First-principles data

| compound | space group | method | result |
|---|---|---|---|
| KTlPb$_{2}$Cl$_{6}$ | R3 | DD-RSH-CAM | theoretical band gap E$_{g}$ 4.95 eV |
| Au3Zn2Al | Cmmm | DFT-HSE06 | volume 16.0 A^3/atom |